Compound & Space group & System & measured & Functional & Remark & Magnetization M [μ_B/atom] \\
\hline
skutterudite Co$_4$LaSb$_{12}$ & - & - & - & PBE & - & 0.00 \\
CsMo$_2$O$_8$V & No. 164 & - & - & r2SCAN & - & 0.17 \\
O$_8$Rb$_3$V$_3$ & No. 164 & - & - & PBE+U & - & 0.14 \\
CuCrTe2 & P-3m1 & - & - & PBEsol & - & 0.78 \\
HfN$_2$V & No. 123 & - & - & PBE & doubtful & 0.32 \\
Co4FePt3 & I4/mmm & +3% biaxial strain in the (001) plane & - & PBE & - & 1.42 \\
AsMn$_2$ & No. 129 & - & - & r2SCAN & - & 2.50 \\
NdLaS6 & - & sheet & - & HSE06 & - & 0.37 \\
Co$_3$Ni$_3$Pt$_2$ & No. 99 & keeping the Fe$_2$Co$_3$Ni$_3$ lattice & - & LAK & - & 1.10 \\
Co$_7$GeSi & No. 156 & - & - & r²SCAN+rVV10 & - & 1.19 \\
Fe3Ni3AlSb & Amm2 & +1.5% biaxial strain in the (001) plane & - & r2SCAN & - & 1.05 \\
Co$_2$CrGa & No. 225 & - & saturation moment per atom = 0.752 μB (at 4.2 or 5 K) & PBEsol & - & 0.75 \\